First-principles data

crystal	symmetry	system	theory	remark	result
m-hafnium oxide	-	substitutional carbon impurity at the oxygen site, most stable configuration of each charge state	HSE06	not checked against measurements	relaxation volume (charge -2, Fermi level at the valence band top) 7.8 Å³; relaxation volume (charge -2, Fermi level at the conduction band bottom) 7.6 Å³; slope of the formation energy with tensile biaxial strain in the (001) plane (charge -2, Fermi level at the valence band top) -164 meV/%; slope of the formation energy with tensile strain under uniaxial stress along [100] (charge -2, Fermi level at the valence band top) -128 meV/%
4H-silicon carbide	P6_3mc, No. 186	pair made of a substitutional chlorine impurity at the carbon site and hydrogen in an interstitial position, most stable configuration of each charge state	HSE06	not checked against measurements	relaxation volume (charge 0) 15.0 Å³; slope of the formation energy with tensile biaxial strain in the (001) plane (charge 0) -409 meV/%; slope of the formation energy with tensile strain under uniaxial stress along [100] (charge 0, minimum over orientations) -177 meV/%; slope of the formation energy with tensile strain under uniaxial stress along [100] (charge 0, maximum over orientations) -132 meV/%